We ran rev-vdW-DF2 on CH₃CH₂I* on CH₂CHCH₂-precovered Ir(111), 2.9 CH₂CHCH₂ nm⁻² (in-plane cell area 1.03 nm²) and found that its shortest bond from adsorbate I to surface Ir is 2.68 Å, its C-H bond length within the adsorbate is 1.10 Å, its C-C bond length within the adsorbate is 1.51 Å and its C-I bond length within the adsorbate is 2.21 Å.